Simulation summary

Calculations on the recoil ejection of OH from the surface of rearranged amorphous Al₂O₃ with OH (COM kick to OH along the outward normal, E_recoil = 7.591 eV, 1 O-Al bond to slab, group's O at depth 0.41 Å from topmost atom, A_cell = 1.11 nm², T = 0 K, one run) with r²SCAN molecular dynamics (remark: a learned potential made the glass) yield a backward pull on the OH unit 5.96 fs into the trajectory of 3.70 eV/Å, a backward pull on the OH unit 12.73 fs into the trajectory of 3.47 eV/Å, a backward pull on the OH unit 20.79 fs into the trajectory of 2.77 eV/Å, a backward pull on the OH unit 29.79 fs into the trajectory of 1.75 eV/Å, a backward pull on the OH unit 43.29 fs into the trajectory of 0.92 eV/Å and a backward pull on the OH unit 58.29 fs into the trajectory of 0.51 eV/Å.